Calculated properties

| Crystal | Space group | Case | Method | Remark | Calculated band gap [eV] |
|---|---|---|---|---|---|
| S2SnSr | Pmn21 | - | HSE12 | - | 1.0 |
| AlFe2Si (110) | P4/mmm | 3.9 Å thick film | HISS | - | 0.0 |
| NbO4Zr (001) | C2/m | 6.4 Å thick film | HSE06 | doubtful: a missing or small moment may come from starting with too little spin, or none | 0.0 |
| AgAl5Se8 | P-42m | - | GW (G₀W₀@PBEsol) | - | 2.3 |
| Al2AuZr | Cmcm | - | HISS | - | 0.0 |
| AlCoCu3 (110) | I4mm | 3.8 Å thick film | LDA | - | 0.0 |
| AlInTe3 | Cmc21 | - | HSE06+D3(BJ) | - | 1.2 |
| RhCo | P2/m | (001) surface, 12.6 Å film | PBEsol | - | 0.0 |
| Au8InSn2 (001) | C2/m | 19.3 Å thick film | vdW-DF | - | 0.0 |
| Ag2BiCa2Sb | Pmc21 | - | r2SCAN+D3(BJ)-ATM | doubtful: the gap is so narrow that the bands may be crossed or inverted | 0.1 |
| BaCuIr | C2/m | - | HSE06 | - | 0.0 |
| Te2Ti6Zn | P-62m | - | HSE06 | - | 0.0 |
| LuWO4 | P2/c | (010) surface, 11.0 Å film | HSE03 | doubtful | 0.2 |
| CrRu3 (100) | Imm2 | 5.3 Å thick film | HISS | - | 0.0 |
| manganese aluminum (MnAl) | Pmma | (100) facet, 8.5 Å thick film | HSE06 | - | 0.0 |
| RuTa4 | I4/m | - | PBEsol+DMFT | - | 0.0 |
| Mo3Nb4W2 (11-20) | P-3m1 | 4.5 Å thick film | HISS | - | 0.0 |
| CIrV2 | - | film, in (11-20) orientation,, roughly 7 angstroms thick, using the ordered phase's crystallographic axes | PBEsol+DMFT | - | 0.0 |
| MoTe6V2 | C2/m | 2D form, 1 ML | PBEsol+DMFT | - | 0.0 |
| AlInGa6Te4Se4 | P1 | - | HSE06+D3 | - | 1.2 |
| CuScY (110) | I4mm | 14.1 Å thick film | SOGGA | - | 0.0 |
| Al5MgSc4 (101) | P4/mmm | 12.5 Å thick film | SOGGA | - | 0.0 |
| CaAlGaB2O7 | R3c | - | BEEF-vdW | - | 4.5 |
| Cr2NbS6 | C2/m | - | r2SCAN+rVV10 | - | 0.0 |